We ran HSE06 on the (100) facet of tetragonal V1 W8 in I4/mmm (18.8 Å thin film) and found that its workfunction is 4.14 eV.

When the (101) facet of tetragonal Al1 Sn2 Ti5 in I4/mcm (11.5 Å thin film) is calculated with PBEsol, the workfunction is 3.92 eV.

We ran MACE-MPA-0 (machine-learned potential) on orthorhombic Ca1 Mg2 Sr7 Zn6 in Fmm2 and found that its bulk modulus K is 25 GPa.

When a silver-on-magnesium substitution (8-fold site) in tetragonal Au1 Mg4 Sc5 in P4/mmm (1 out of 16) is calculated with HSEsol, the near-Fermi-level density of states (DOS, window half-width ≈ 0.4 eV) is 0.655 states/eV per atom.

We ran r2SCAN on a neutral selenium vacancy in tetragonal ordered YTe0.5Se0.5 in P4mm (relative to the pure elements, supercell of 32 atoms) and found that its E_f is 4.26 eV.

We ran WC on a ruthenium-on-aluminum substitution in trigonal Al1 Co2 Si2 in P-3m1 (1 out of 6) and found that its near-Fermi-level density of states (DOS, window half-width ≈ 0.4 eV) is 0.441 states/eV per atom, its spin polarization P close to the Fermi level is -7.76 %, its total magnetization of the cell is 2.803 μB and its highest spin moment of any atom is 1.214 μB.

When the (010) facet of monoclinic Mg2 Se3 Te1 Zn2 in Cm (6.3 Å thin film) is calculated with LDA, the VBM depth below vacuum is 5.94 eV.

When cubic Co1 Cu1 Ti2 in Fm-3m is calculated with EAM (force field), the cell volume per atom is 14.4 A^3/atom.

We ran r2SCAN on the (100) surface of MoRuAl4 in Cmmm (4.5 Å film) and found that its average nearest-neighbor distance is 2.592 Å, its film thickness t from the outermost nuclear positions is 2.631 Å and its shortest interatomic distance is 2.564 Å.

When Ga substituting for Ge in TiIrGe in P-6m2 (1 in 12) is calculated with HISS, the near-Fermi-level density of states (DOS, window half-width ≈ 0.4 eV) is 0.444 states/eV per atom.

We ran PBEsol on the (0001) facet of hexagonal Co1 Mg2 Sn1 in P63/mmc (8.6 Å thin film) and found that its calculated band gap is 0.00 eV.

When the (100) facet of B19 MoRh in Pmma (8.8 Å thin film) is calculated with r2SCAN, the near-Fermi-level density of states (DOS, window half-width ≈ 0.2 eV) is 0.841 states/eV per atom.